Relaxed structures from a DFT study of an In dangling bond (backed by two P and one O) near the interface of HfO2 on In-terminated InP(001)

They can include metastable forms and reference structures, such as a clean host or a free molecule. Learned potentials proposed many of the starting structures, and made any amorphous part.

A reaction's end (H3Hf40In48O92P40, net moment 1 μB), relaxed in r2SCAN:
223
Lattice="11.8136 0 0 0 11.8136 0 -0.8021 0.7051 27.9106" pbc="T T T"
In 9.15 5.618 0.131
In 5.66 9.342 0.097
O 1.321 1.666 0.237
In 11.737 8.807 0.216
In 8.832 0.534 0.659
H 9.306 10.613 0.676
In 11.676 3.271 0.756
In 2.822 0.145 1.058
P 7.186 4.533 1.486
P 4.216 7.696 1.531
P 10.068 7.519 1.625
P 1.451 4.972 1.686
P 4.335 1.966 1.842
P 1.114 10.399 1.917
P 7.057 10.615 1.904
P 10.173 1.889 2.228
In 5.699 6.14 2.95
In 2.712 3.409 3.242
In 11.63 6.177 3.214
In 2.797 8.984 3.241
In 8.598 9.025 3.188
In 11.61 0.18 3.436
In 5.688 0.395 3.373
In 8.48 3.358 3.379
P 7.103 7.545 4.626
P 1.323 1.769 4.71
P 4.282 4.789 4.675
P 10.097 4.767 4.748
P 10.05 10.489 4.735
P 4.193 10.587 4.705
P 1.253 7.632 4.752
P 7.154 1.786 4.867
In 5.671 9.058 6.148
In 8.631 0.195 6.228
In 2.724 0.261 6.219
In 11.556 3.188 6.165
In 5.623 3.282 6.241
In 2.743 6.16 6.196
In 8.586 6.182 6.223
In 11.578 9.092 6.227
P 1.218 4.681 7.628
P 10.116 1.678 7.675
P 4.171 1.761 7.682
P 7.122 4.702 7.728
P 4.181 7.641 7.692
P 10.081 7.633 7.685
P 7.145 10.514 7.656
P 1.221 10.598 7.686
In 8.603 3.148 9.129
In 2.652 3.221 9.139
In -0.26 6.137 9.137
In 5.66 12.033 9.066
In 5.616 6.154 9.211
In 2.661 9.088 9.17
In 8.614 9.066 9.193
In -0.264 12.019 9.224
P 7.125 1.639 10.582
P 1.2 1.761 10.637
P 10.076 4.636 10.574
P 4.176 10.602 10.552
P 4.059 4.707 10.666
P 1.164 7.62 10.653
P 7.135 7.595 10.666
P 10.119 10.466 10.708
In 5.558 3.11 11.96
In 5.619 9.126 12.038
In 2.71 12.076 12.022
In -0.228 3.289 12.125
In 8.6 6.037 12.107
In 8.567 11.931 12.082
In 2.542 6.161 12.225
In -0.309 8.939 12.32
P 10.033 1.716 13.425
P 7.011 4.537 13.434
P 4.13 7.737 13.538
P 1.339 10.571 13.504
P 4.184 1.673 13.59
P 7.049 10.527 13.599
P 10.001 7.353 13.737
P 0.972 4.81 13.771
In 2.835 3.45 14.738
In 11.378 11.887 14.699
In 8.323 2.9 14.84
In 5.622 6.135 14.791
In 8.407 8.898 14.999
In 2.974 9.394 15.088
In 5.757 12.127 15.115
O 10.191 10.208 15.16
O 3.989 5.084 15.598
In 10.993 6.016 15.791
O 7.237 1.502 15.934
O 9.485 4.326 15.879
O 7.096 7.172 15.876
O 4.462 10.629 16.034
H 2.098 8.908 16.483
O -0.422 7.948 16.727
O 2.497 3.082 16.785
O -0.19 11.835 16.758
Hf 10.705 9.876 17.047
O 0.932 5.655 17.126
O 8.611 9.058 17.147
Hf 3.115 5.116 17.433
O 5.051 1.163 17.578
O 6.975 3.619 17.697
Hf 8.906 4.092 17.779
O 2.978 7.119 17.839
O 6.805 11.246 17.782
O 9.093 2.051 17.911
O -0.063 2.835 17.943
O 10.232 5.767 17.913
Hf 7.164 7.4 17.864
Hf 4.825 10.859 17.977
Hf 7.094 1.519 18.163
Hf 3.379 2.017 18.226
Hf 0.961 7.556 18.218
O 5.795 8.808 18.245
O 4.377 3.852 18.34
O 0.583 9.554 18.324
O 9.746 11.139 18.321
Hf 10.918 1.09 18.377
O 5.447 6.309 18.357
O 2.917 11.786 18.416
Hf 0.044 4.559 18.795
O 7.821 5.601 18.931
Hf 8.093 10.175 19.022
O 2.018 4.842 19.199
Hf 5.967 4.546 19.437
Hf 4.226 7.672 19.418
O 8.478 7.976 19.381
O 3.961 9.774 19.536
O 9.899 4.151 19.592
O 0.441 11.909 19.611
Hf 1.853 10.441 19.673
O 6.281 2.567 19.851
O -0.239 6.857 19.87
O 2.117 8.18 19.939
O 7.71 12.255 19.904
Hf 9.485 6.331 20.01
O 3.069 2.473 20.146
O 10.368 1.493 20.487
O 4.119 5.609 20.492
O 6.78 9.793 20.602
O 9.474 10.107 20.598
O 4.977 12.096 20.649
O 0.277 4.059 20.781
Hf 2.289 4.284 21.157
Hf 10.906 11.466 21.228
O 0.493 9.885 21.32
Hf 6.736 1.352 21.423
O 4.836 7.986 21.372
Hf 10.209 3.279 21.456
O 6.463 4.965 21.462
Hf 4.977 10.217 21.458
O 2.795 11.084 21.493
Hf 3.339 1.244 21.749
O 9.265 5.201 21.714
Hf 0.934 7.775 21.687
O 8.215 2.713 22.046
Hf 8.177 9.88 22.119
O 1.916 2.657 22.292
O 1.778 5.966 22.34
Hf 4.982 6.117 22.307
O 4.968 2.045 22.543
O 8.192 7.945 22.477
O 6.679 11.349 22.608
O 0.379 12.261 22.602
O 9.635 11.224 22.818
O -0.518 7.686 22.921
O 2.241 8.746 22.94
O 3.867 4.495 23.044
Hf 7.823 4.582 23.137
Hf 1.552 10.671 23.229
O -0.666 3.365 23.253
O 4.587 10.161 23.415
O 2.69 0.779 23.757
O 6.491 6.028 23.815
Hf 0.713 2.043 23.91
O 3.984 6.775 24.076
O 8.055 9.795 24.24
O 6.489 3.251 24.289
O 9.059 5.901 24.285
O -0.144 9.984 24.274
Hf 4.541 2.965 24.386
Hf 2.182 5.65 24.369
Hf 8.027 7.714 24.465
O 8.9 3.4 24.614
O 2.12 3.565 24.663
O 5.974 8.42 24.715
Hf 3.638 8.796 24.72
O 10.849 0.874 24.777
O 0.14 5.859 24.782
Hf 6.25 10.768 24.77
Hf 9.834 10.794 24.796
Hf -0.163 8.006 24.888
O 5.24 0.852 25.02
O 2.303 10.36 25.071
O 7.997 12.049 25.142
Hf 10.391 4.635 25.157
O 1.911 7.568 25.226
O 9.767 8.498 25.433
Hf 7.704 2.11 25.543
Hf 5.465 6.54 25.653
Hf 3.353 12.037 25.751
O -0.129 3.182 25.86
O 4.922 4.604 25.913
O 4.552 10.309 25.94
O 1.397 1.17 25.988
O 3.673 2.383 26.366
O 7.321 6.804 26.352
O 4.125 7.699 26.59
Hf -0.656 1.186 26.67
Hf 1.819 3.263 26.652
O 2.192 5.215 26.69
O 6.763 10.21 26.831
O 10.477 11.079 26.816
O 9.316 1.956 26.959
O 9.837 5.064 27.133
O 0.262 8.214 27.051
O 6.695 2.304 27.314
H 7.608 10.406 27.251
In 2.091 7.204 27.466
In 5.066 3.524 27.77
O 3.327 11.628 27.76

A reaction's end (H3Hf40In48O92P40, net moment 1 μB), relaxed in r2SCAN:
223
Lattice="11.8136 0 0 0 11.8136 0 -0.8021 0.7051 27.9106" pbc="T T T"
In 9.265 5.413 0.141
O 1.257 1.703 0.213
H 8.393 8.619 0.172
In 5.562 9.312 0.223
In 11.733 8.775 0.265
In 8.707 0.665 0.677
In 11.66 3.353 0.774
In 2.765 0.148 1.05
P 7.085 4.6 1.483
P 10.004 7.544 1.631
P 4.127 7.688 1.572
P 1.455 5.012 1.722
P 7.189 10.724 1.712
P 4.28 1.965 1.813
P 1.068 10.419 1.93
P 10.179 1.91 2.213
In 5.639 6.146 2.986
In 11.581 6.214 3.208
In 8.626 9.132 3.172
In 5.714 0.346 3.259
In 2.712 3.426 3.255
In 8.432 3.382 3.322
In 2.74 9.018 3.279
In 11.573 0.199 3.461
P 7.087 7.622 4.575
P 1.299 1.797 4.708
P 4.242 4.809 4.721
P 10.051 4.78 4.719
P 4.194 10.622 4.671
P 7.11 1.788 4.808
P 1.203 7.651 4.772
P 10.025 10.543 4.794
In 5.65 9.087 6.131
In 2.72 0.28 6.194
In 8.584 0.257 6.236
In 11.519 3.217 6.152
In 5.609 3.277 6.226
In 2.696 6.181 6.216
In 8.548 6.225 6.178
In 11.549 9.117 6.253
P 1.175 4.698 7.638
P 10.088 1.717 7.681
P 4.151 1.775 7.682
P 7.103 4.726 7.699
P 10.044 7.643 7.683
P 4.159 7.669 7.685
P 7.116 10.542 7.654
P 1.213 10.629 7.683
In 5.634 0.237 9.069
In 2.628 3.237 9.129
In 8.579 3.19 9.124
In 11.516 6.155 9.141
In 5.594 6.169 9.188
In 2.644 9.113 9.164
In 8.584 9.089 9.182
In 11.53 12.045 9.21
P 7.108 1.664 10.575
P 1.179 1.78 10.638
P 10.052 4.656 10.59
P 1.144 7.638 10.646
P 4.156 10.619 10.561
P 4.039 4.725 10.657
P 7.111 7.608 10.658
P 10.103 10.484 10.696
In 5.54 3.13 11.95
In 5.6 9.135 12.031
In 2.687 12.093 12.018
In -0.248 3.303 12.127
In 8.576 6.061 12.107
In 8.556 11.952 12.065
In 2.525 6.179 12.214
In -0.327 8.957 12.307
P 10.021 1.723 13.432
P 6.992 4.553 13.434
P 4.111 7.75 13.539
P 1.322 10.584 13.504
P 4.171 1.687 13.584
P 7.047 10.533 13.585
P 9.993 7.365 13.735
P 0.961 4.823 13.773
In 2.826 3.461 14.733
In 11.367 11.896 14.709
In 8.309 2.917 14.829
In 5.606 6.152 14.789
In 8.4 8.906 14.991
In 2.955 9.408 15.085
In 5.751 12.129 15.084
O 10.186 10.212 15.168
O 3.98 5.092 15.602
In 11.004 6.015 15.777
O 7.223 1.51 15.923
O 9.491 4.33 15.877
O 7.089 7.182 15.873
O 4.458 10.642 16.025
H 2.113 8.945 16.509
O -0.409 7.941 16.729
O 2.494 3.085 16.783
O -0.182 11.825 16.771
Hf 10.707 9.867 17.046
O 0.933 5.643 17.135
O 8.609 9.05 17.146
Hf 3.108 5.113 17.43
O 5.041 1.164 17.587
O 6.975 3.627 17.681
Hf 8.907 4.096 17.772
O 2.971 7.119 17.842
O 6.801 11.245 17.763
O 9.099 2.054 17.904
O 10.241 5.765 17.922
Hf 7.175 7.402 17.858
O -0.032 2.806 17.971
Hf 4.819 10.866 17.963
Hf 7.092 1.523 18.13
Hf 3.365 2.015 18.227
Hf 0.954 7.544 18.235
O 4.369 3.849 18.343
O 5.45 6.308 18.337
O 5.809 8.81 18.256
O 0.575 9.54 18.346
O 9.733 11.136 18.302
Hf 10.916 1.073 18.387
O 2.911 11.782 18.426
Hf 0.051 4.544 18.797
O 7.824 5.602 18.931
Hf 8.087 10.181 19.006
O 2.02 4.848 19.214
Hf 5.963 4.554 19.423
Hf 4.231 7.661 19.406
O 8.489 7.979 19.384
O 3.963 9.767 19.53
O 9.905 4.132 19.583
O 0.439 11.888 19.629
Hf 1.854 10.424 19.683
O 6.276 2.574 19.826
O -0.235 6.851 19.889
O 7.701 12.258 19.879
Hf 9.491 6.327 20.011
O 2.125 8.172 19.953
O 3.06 2.465 20.15
O 10.37 1.464 20.505
O 4.135 5.623 20.479
O 6.788 9.802 20.611
O 9.487 10.13 20.587
O 4.974 12.085 20.64
O 0.279 4.048 20.789
Hf 2.287 4.279 21.169
O 0.518 9.871 21.348
Hf 10.939 11.448 21.262
Hf 6.724 1.367 21.381
Hf 10.208 3.259 21.438
O 4.846 7.991 21.367
Hf 4.964 10.201 21.431
O 6.464 4.96 21.461
O 2.808 11.063 21.513
Hf 3.332 1.232 21.749
O 9.27 5.178 21.708
Hf 0.959 7.769 21.713
O 8.207 2.698 22.027
Hf 8.208 9.868 22.101
O 1.924 2.645 22.308
Hf 4.989 6.118 22.298
O 1.805 5.964 22.352
O 8.241 7.931 22.445
O 4.96 2.047 22.52
O 6.698 11.365 22.6
O 0.417 12.226 22.638
O -0.498 7.694 22.94
O 9.667 11.174 22.852
O 3.87 4.508 23.027
O 2.265 8.731 22.99
Hf 7.816 4.552 23.131
O -0.657 3.317 23.231
Hf 1.601 10.649 23.289
O 4.599 10.16 23.41
O 2.72 0.774 23.793
O 6.52 6.052 23.812
Hf 0.739 2.008 23.938
O 4.027 6.79 24.08
O 8.049 9.774 24.229
O 6.467 3.285 24.266
O 9.07 5.86 24.266
O -0.075 9.97 24.349
Hf 4.517 2.961 24.374
Hf 2.233 5.636 24.396
Hf 8.066 7.675 24.421
O 8.883 3.338 24.596
Hf 6.261 10.8 24.615
O 2.17 3.544 24.669
O 0.199 5.838 24.742
O 6.007 8.443 24.747
O 10.854 0.814 24.801
Hf 3.71 8.783 24.781
Hf 9.855 10.735 24.838
Hf -0.122 7.974 24.915
O 5.295 0.905 24.985
Hf 10.455 4.556 25.026
O 2.433 10.35 25.13
O 7.929 11.959 25.249
O 1.963 7.555 25.276
O 9.784 8.489 25.385
Hf 7.641 2.081 25.518
Hf 5.494 6.517 25.656
O -0.084 3.087 25.761
Hf 3.422 12.055 25.805
O 4.863 4.625 25.868
O 1.426 1.113 26.049
O 4.783 10.389 26.035
O 3.689 2.369 26.368
O 7.35 6.862 26.399
O 4.181 7.702 26.606
Hf -0.691 1.167 26.694
Hf 1.814 3.224 26.664
O 2.183 5.183 26.709
O 10.446 11.051 26.86
O 9.237 1.841 26.96
O 9.997 4.95 26.96
H 7.01 8.397 26.988
O 0.244 8.195 27.059
O 6.671 2.468 27.255
O 6.915 9.306 27.385
In 2.062 7.166 27.511
In 5.008 3.613 27.787
O 3.306 11.613 27.787

A reaction's end (H3Hf40In48O92P40, net moment 1 μB), relaxed in r2SCAN:
223
Lattice="11.8136 0 0 0 11.8136 0 -0.8021 0.7051 27.9106" pbc="T T T"
In 5.404 8.896 0.094
O 1.147 1.825 0.233
In 9.13 5.588 0.176
In 11.696 8.796 0.228
In 8.622 0.182 0.286
H 7.107 8.572 0.511
In 2.791 11.819 0.841
In 11.525 3.239 0.898
P 7.145 4.5 1.487
P 10.044 7.493 1.643
P 4.212 1.895 1.73
P 1.325 4.933 1.743
P 3.963 7.514 1.67
P 1.07 10.387 1.899
P 9.958 1.612 2.007
P 7.22 10.689 1.969
In 5.622 6.049 2.977
In 2.636 3.325 3.205
In 8.588 8.959 3.228
In 5.559 0.312 3.28
In 8.43 3.159 3.294
In 11.552 6.142 3.274
In 2.637 8.951 3.304
In 11.507 0.16 3.382
P 7.036 7.492 4.609
P 1.234 1.712 4.682
P 9.998 4.639 4.69
P 4.204 4.691 4.674
P 4.116 10.534 4.688
P 7.04 1.691 4.821
P 1.149 7.583 4.826
P 10.025 10.446 4.758
In 5.612 9.02 6.129
In 2.646 0.204 6.189
In 11.493 3.137 6.15
In 5.562 3.205 6.231
In 2.693 6.097 6.193
In 8.514 6.085 6.18
In 8.558 11.964 6.198
In 11.505 9.057 6.288
P 1.157 4.628 7.619
P 7.09 10.468 7.643
P 10.047 1.633 7.659
P 4.097 1.7 7.668
P 7.057 4.639 7.716
P 4.132 7.595 7.678
P 9.995 7.551 7.67
P 1.172 10.566 7.706
In 5.608 11.995 9.049
In 8.557 3.112 9.122
In 2.603 3.179 9.128
In 11.504 6.095 9.124
In 5.571 6.115 9.198
In 8.556 9.015 9.175
In 2.625 9.05 9.164
In 11.494 11.995 9.218
P 4.138 10.569 10.549
P 7.073 1.606 10.569
P 1.153 1.731 10.636
P 10.034 4.601 10.572
P 1.121 7.582 10.638
P 4.011 4.673 10.655
P 7.088 7.556 10.664
P 10.07 10.426 10.686
In 5.521 3.091 11.951
In 5.588 9.103 12.032
In 2.68 12.056 12.011
In -0.258 3.271 12.124
In 8.576 6.019 12.101
In 8.532 11.905 12.057
In 2.511 6.141 12.218
In -0.336 8.922 12.296
P 10.002 1.689 13.405
P 6.985 4.52 13.42
P 4.098 7.723 13.535
P 1.318 10.545 13.492
P 4.149 1.661 13.588
P 7.026 10.51 13.589
P 9.983 7.346 13.726
P 0.949 4.789 13.775
In 11.368 11.88 14.677
In 8.315 2.898 14.82
In 2.823 3.448 14.755
In 5.618 6.138 14.772
In 8.405 8.903 14.99
In 2.966 9.397 15.087
In 5.75 12.13 15.092
O 10.186 10.205 15.158
O 3.992 5.084 15.592
O 9.488 4.33 15.842
In 11.025 6.031 15.767
O 7.225 1.507 15.923
O 7.083 7.181 15.866
O 4.457 10.641 16.03
H 2.108 8.937 16.501
O -0.394 7.966 16.724
O -0.174 11.838 16.739
O 2.517 3.102 16.806
Hf 10.722 9.887 17.04
O 0.97 5.68 17.115
O 8.61 9.062 17.137
Hf 3.151 5.149 17.435
O 5.059 1.18 17.586
O 6.988 3.637 17.686
Hf 8.922 4.108 17.739
Hf 7.173 7.424 17.849
O 6.812 11.263 17.778
O 9.105 2.067 17.887
O -0.05 2.843 17.922
O 10.264 5.777 17.872
O 3.001 7.151 17.852
Hf 4.831 10.878 17.968
Hf 7.102 1.538 18.148
Hf 3.396 2.039 18.246
Hf 0.983 7.58 18.221
O 5.801 8.828 18.247
O 0.605 9.574 18.34
O 9.747 11.159 18.29
Hf 10.93 1.098 18.355
O 4.396 3.876 18.356
O 5.452 6.329 18.359
O 2.934 11.808 18.431
Hf 0.075 4.571 18.765
O 7.845 5.628 18.889
Hf 8.103 10.194 19.011
O 2.043 4.866 19.188
Hf 5.998 4.577 19.422
Hf 4.244 7.7 19.433
O 8.497 8.001 19.371
O 9.919 4.176 19.551
O 3.984 9.805 19.553
O 0.462 11.922 19.591
Hf 1.88 10.46 19.695
O 6.285 2.599 19.841
O -0.214 6.879 19.854
O 7.71 12.291 19.896
Hf 9.523 6.36 19.962
O 2.144 8.202 19.96
O 3.076 2.491 20.167
O 10.379 1.503 20.465
O 4.118 5.651 20.512
O 6.81 9.809 20.6
O 9.496 10.154 20.572
O 4.977 12.139 20.664
O 0.301 4.081 20.755
Hf 2.309 4.339 21.147
Hf 10.957 11.484 21.218
O 0.534 9.91 21.342
Hf 6.74 1.4 21.408
Hf 10.196 3.301 21.395
O 6.486 5.029 21.447
O 4.854 8.021 21.394
Hf 5.015 10.259 21.462
O 2.823 11.106 21.548
O 9.292 5.258 21.673
Hf 0.993 7.827 21.728
Hf 3.33 1.272 21.778
O 8.226 2.774 22.007
Hf 8.228 9.909 22.113
O 1.962 2.725 22.314
Hf 5.005 6.155 22.318
O 1.809 6.001 22.376
O 8.227 7.985 22.492
O 4.955 2.069 22.557
O 6.71 11.378 22.56
O 0.452 12.31 22.553
O 9.763 11.15 22.83
O -0.47 7.716 22.947
O 2.282 8.803 23
O 3.878 4.553 23.07
Hf 7.867 4.662 23.108
O 11.139 3.384 23.175
Hf 1.58 10.73 23.319
O 4.673 10.202 23.434
Hf 0.692 2.139 23.843
O 6.539 6.091 23.82
O 2.653 0.823 23.895
O 4.035 6.824 24.112
O 6.487 3.371 24.21
O 8.079 9.846 24.243
O 9.134 5.954 24.299
Hf 4.537 3.016 24.398
Hf 2.235 5.661 24.404
O -0.064 10.003 24.358
Hf 8.066 7.757 24.477
O 8.934 3.475 24.564
O 2.168 3.558 24.711
Hf 3.744 8.847 24.731
Hf 6.36 10.94 24.71
O 8.107 12.259 24.714
O 11.097 0.803 24.816
O 0.185 5.849 24.822
O 6.045 8.44 24.793
Hf 9.866 10.813 24.835
Hf -0.123 8.017 24.912
O 5.325 0.941 24.995
O 2.44 10.384 25.149
Hf 10.409 4.666 25.211
O 1.961 7.572 25.277
Hf 7.693 2.189 25.412
O 9.8 8.569 25.422
O -0.053 3.1 25.743
Hf 5.513 6.568 25.678
O 4.895 4.651 25.895
Hf 3.492 12.032 25.862
O 4.793 10.359 25.979
O 3.71 2.382 26.362
O 7.372 6.803 26.364
O 1.549 1.005 26.567
O 4.174 7.782 26.648
Hf -0.656 1.218 26.725
Hf 1.822 3.239 26.717
O 7.387 11.041 26.747
O 9.258 1.856 26.831
O 2.197 5.188 26.761
O 10.445 11.113 26.875
O 9.826 5.032 27.148
O 0.211 8.187 27.065
O 6.67 2.355 27.185
H 7.087 10.324 27.329
In 1.998 7.148 27.513
In 5.071 3.534 27.766
O 3.538 11.46 27.857

A reaction's end (H3Hf40In48O92P40, net moment 1 μB), relaxed in r2SCAN:
223
Lattice="11.8136 0 0 0 11.8136 0 -0.8021 0.7051 27.9106" pbc="T T T"
In 9.111 5.449 0.116
O 1.296 1.61 0.229
In 11.722 8.833 0.204
In 5.244 9.271 0.224
In 8.566 0.171 0.307
H 8.74 8.282 0.278
In 11.578 3.158 0.799
In 2.696 0.137 1.133
P 9.672 7.719 1.231
P 7.158 4.445 1.508
P 4.026 7.542 1.64
P 1.352 4.872 1.688
P 7.008 10.506 1.729
P 4.301 1.908 1.848
P 9.998 1.565 1.97
P 1.055 10.309 1.993
In 5.666 6.045 2.982
In 2.648 3.333 3.248
In 11.557 6.117 3.249
In 8.486 9.008 3.198
In 5.653 0.22 3.279
In 8.484 3.108 3.3
In 11.481 0.117 3.419
In 2.677 8.89 3.358
P 7.062 7.47 4.628
P 1.243 1.676 4.685
P 10.03 4.591 4.7
P 4.234 4.697 4.684
P 4.149 10.504 4.706
P 7.089 1.632 4.815
P 1.194 7.502 4.848
P 9.986 10.394 4.753
In 2.666 0.174 6.195
In 11.511 3.095 6.173
In 5.597 3.163 6.205
In 8.551 6.045 6.183
In 2.737 6.067 6.249
In 5.627 8.986 6.159
In 8.578 11.929 6.238
In 11.518 9.001 6.257
P 1.178 4.591 7.637
P 10.071 1.593 7.688
P 4.121 1.678 7.661
P 7.075 4.604 7.708
P 10.015 7.521 7.674
P 4.166 7.571 7.722
P 7.103 10.436 7.67
P 1.173 10.526 7.687
In 2.63 3.148 9.14
In 8.573 3.086 9.129
In 11.524 6.069 9.133
In 5.62 11.976 9.061
In 5.607 6.078 9.217
In 2.631 9.033 9.17
In 8.58 8.985 9.19
In 11.52 11.953 9.232
P 7.087 1.586 10.578
P 1.174 1.701 10.642
P 10.047 4.579 10.577
P 1.135 7.562 10.646
P 4.146 10.551 10.555
P 4.033 4.648 10.666
P 7.111 7.531 10.681
P 10.087 10.399 10.704
In 5.542 3.07 11.968
In 5.602 9.085 12.035
In 2.699 12.038 12.028
In -0.237 3.25 12.122
In 8.597 5.995 12.118
In 8.548 11.889 12.068
In 2.529 6.122 12.222
In -0.318 8.901 12.314
P 10.013 1.683 13.411
P 6.998 4.506 13.438
P 4.111 7.709 13.541
P 1.329 10.532 13.504
P 4.165 1.647 13.603
P 7.034 10.497 13.593
P 9.997 7.329 13.74
P 0.96 4.776 13.772
In 11.38 11.876 14.683
In 8.335 2.893 14.841
In 2.835 3.442 14.751
In 5.628 6.125 14.787
In 8.414 8.892 14.992
In 2.98 9.384 15.095
In 5.768 12.12 15.106
O 10.193 10.202 15.157
O 3.99 5.082 15.599
In 11.017 6.021 15.785
O 7.24 1.501 15.933
O 9.5 4.326 15.872
O 7.098 7.173 15.87
O 4.465 10.634 16.036
H 2.107 8.923 16.5
O -0.408 7.961 16.732
O -0.182 11.849 16.745
O 2.505 3.1 16.802
Hf 10.716 9.889 17.044
O 0.954 5.675 17.125
O 8.614 9.067 17.141
Hf 3.13 5.142 17.436
O 5.062 1.184 17.582
O 6.99 3.641 17.69
Hf 8.924 4.105 17.772
O 2.996 7.146 17.847
O 6.815 11.268 17.779
O 9.104 2.067 17.905
O -0.056 2.853 17.94
O 10.257 5.777 17.905
Hf 7.176 7.423 17.854
Hf 4.835 10.882 17.974
Hf 7.101 1.541 18.156
Hf 3.393 2.04 18.235
Hf 0.978 7.581 18.22
O 5.806 8.83 18.24
O 4.39 3.881 18.35
O 0.597 9.577 18.33
O 9.749 11.163 18.299
Hf 10.929 1.105 18.365
O 5.457 6.335 18.355
O 2.929 11.812 18.418
Hf 0.065 4.574 18.795
O 7.841 5.626 18.91
Hf 8.102 10.195 19.01
O 2.034 4.876 19.204
Hf 5.986 4.585 19.427
Hf 4.241 7.704 19.422
O 8.493 8 19.377
O 3.981 9.806 19.538
O 9.915 4.172 19.592
O 0.457 11.929 19.597
Hf 1.876 10.464 19.676
O 6.286 2.608 19.846
O -0.218 6.887 19.865
O 2.136 8.212 19.948
O 7.717 12.296 19.902
Hf 9.517 6.359 19.979
O 3.06 2.506 20.146
O 10.391 1.523 20.498
O 4.123 5.667 20.5
O 6.789 9.818 20.585
O 9.488 10.147 20.575
O 4.983 12.141 20.644
O 0.297 4.087 20.786
Hf 2.304 4.331 21.166
Hf 10.942 11.49 21.221
O 0.53 9.921 21.33
Hf 6.752 1.414 21.412
O 6.478 5.056 21.449
O 4.841 8.043 21.389
Hf 10.222 3.313 21.461
Hf 4.997 10.265 21.47
O 2.827 11.103 21.508
Hf 3.353 1.276 21.742
O 9.306 5.269 21.704
Hf 0.968 7.825 21.706
O 8.223 2.792 22.015
Hf 8.194 9.914 22.102
O 1.959 2.705 22.314
Hf 4.989 6.184 22.314
O 1.791 6.014 22.356
O 4.971 2.109 22.523
O 8.177 7.996 22.499
O 6.662 11.373 22.553
O 0.428 12.299 22.586
O 9.71 11.176 22.807
O -0.496 7.76 22.931
O 3.868 4.573 23.049
O 2.266 8.79 22.978
Hf 7.839 4.698 23.103
O -0.639 3.422 23.266
Hf 1.589 10.71 23.262
O 4.638 10.212 23.46
O 2.724 0.795 23.761
O 6.502 6.128 23.821
Hf 0.74 2.072 23.907
O 4.014 6.852 24.109
O 6.469 3.398 24.215
O 8.039 9.875 24.229
O 9.088 5.998 24.294
O -0.098 10.064 24.331
Hf 4.535 3.042 24.367
Hf 2.204 5.709 24.391
O 8.906 3.512 24.545
Hf 8.03 7.786 24.488
O 10.867 0.915 24.737
O 2.131 3.619 24.679
Hf 6.307 10.959 24.713
O 8.013 12.296 24.677
O 0.168 5.926 24.788
O 6.01 8.495 24.84
Hf 3.722 8.864 24.78
Hf 9.815 10.86 24.799
Hf -0.146 8.079 24.892
O 5.245 0.965 24.969
Hf 10.422 4.691 25.12
O 2.404 10.403 25.113
O 1.943 7.631 25.267
Hf 7.695 2.222 25.417
O 9.776 8.601 25.41
Hf 5.474 6.58 25.686
Hf 3.381 12.111 25.765
O 1.395 1.238 25.918
O -0.145 3.241 25.893
O 4.897 4.653 25.911
O 4.733 10.437 26.079
O 3.66 2.41 26.378
O 7.335 6.809 26.361
Hf -0.69 1.234 26.636
Hf 1.8 3.285 26.666
O 2.2 5.24 26.69
O 4.151 7.79 26.657
O 7.411 11.038 26.695
O 9.224 1.852 26.842
O 10.509 11.134 26.827
O 9.818 4.993 27.124
O 0.216 8.202 27.066
O 6.637 2.342 27.181
H 7.177 10.298 27.269
In 2.036 7.192 27.474
O 3.121 11.612 27.749
In 5.043 3.521 27.764
